La on Hf's site next to Ta on Hf's site in monoclinic HfO2 (P21/c) (charge -1, spin 1/2, about C1 symmetry, nucleus: Ta with 7 O at 1.98 to 2.25 Å, part of the defect and with the most spin) was studied in DD-PBE0 on HSE06 geometries, where its Voronoi atomic spin population ρ equals 0.663 electrons.